- surface reaction Zn(C₂H₅)(ads) + H(ads) → Zn(ads) + C₂H₆(ads) on Pt(111): RPBE//rev-vdW-DF2 (remark: this method puts whole depositions too far uphill) reaction energy relative to isolated adsorbed species, without coadsorbate interactions -0.04 eV
- TMCS adsorbed on a bare TiC(100) surface, coverage 0.82 per nm², reacted: split into SiC3H9 (on C) and Cl (on Ti), 1 Si-Cl bond opened: vdW-DF2 (remark: the same calculation in r2SCAN+rVV10 missed its lab check; other products may be lower) E_ads for reactive adsorption from the gas phase (negative if exothermic) -1.34 eV